{"formula": "Ir4P4TeSe3", "sg": "R3", "case": "on the lattice of Ir4As4TeSe3", "xc": "HSE06", "computed bandgap [eV]": 2.1}
{"formula": "Ga2SSe2", "sg": "Cm, No. 8", "xc": "LDA", "computed bandgap [eV]": 0.9}
{"formula": "VTl2F4", "sg": "I4/mmm", "xc": "HSE06", "remark": "doubtful", "computed bandgap [eV]": 1.2}
{"formula": "Cu4Ru", "sg": "R-3m, No. 166", "xc": "HISS", "computed bandgap [eV]": 0.0}
{"formula": "CuMgSr", "sg": "P4/nmm, No. 129", "xc": "HISS", "computed bandgap [eV]": 0.0}
{"formula": "InBNP", "sg": "P3m1", "case": "at 2.5 GPa", "xc": "HSE06", "computed bandgap [eV]": 0.8}
{"formula": "AsLi2Mg2Sb", "sg": "P4mm, No. 99", "xc": "WC", "computed bandgap [eV]": 0.7}
{"formula": "Ru4CoAl5", "sg": "P4/mmm", "xc": "HSE06", "computed bandgap [eV]": 0.0}
{"formula": "Cd2OSTe4Zn4", "sg": "C2, No. 5", "xc": "LDA", "computed bandgap [eV]": 0.0}
{"formula": "Mg3Mn3Se4Te2", "sg": "P3m1, No. 156", "case": "+1% biaxial strain in the (0001) plane", "xc": "HSE06", "remark": "not the ground state", "computed bandgap [eV]": 1.5}
{"formula": "CoIr3Sb4Se3Te", "sg": "R3, No. 146", "xc": "revPBE0", "computed bandgap [eV]": 2.1}
{"formula": "AuGaSe2", "sg": "I-42d, No. 122", "xc": "HISS", "computed bandgap [eV]": 0.6}
{"formula": "Mg2Si2Y", "sg": "P4/mmm, No. 123", "xc": "HSEsol", "computed bandgap [eV]": 0.0}
{"formula": "RbNbSe3", "sg": "Cmc21", "case": "+1% biaxial strain in the (001) plane", "xc": "HSE06", "computed bandgap [eV]": 0.5}
{"formula": "CsGaSe2", "sg": "C2/c, No. 15", "case": "at 2 GPa", "xc": "MGGAC", "computed bandgap [eV]": 3.5}
{"formula": "KTlAg4Nb2S8", "sg": "Pm", "xc": "PBE0", "computed bandgap [eV]": 3.4}